amorphous InGaZnO4, O atom (bonded to 2 Ga and 2 Zn; 3.90 Å from the defect) at an O vacancy holding one H (charge -1; as H on metal; the missing O was bonded to 2 Ga and 1 Zn; nearest metals Zn at 1.6 Å, Ga at 1.8 Å, Ga at 1.9 Å, Zn at 3.2 Å and In at 3.3 Å) by HSE06 on r2SCAN geometries (remark: such values missed their lab check; a learned potential made the glass; it may ionize in a larger cell; metals trap two of the electrons, and in HSE06 such forms are almost never as stable as charge +1) → electric quadrupole coupling constant C_Q of the O-17 nucleus -1.64 MHz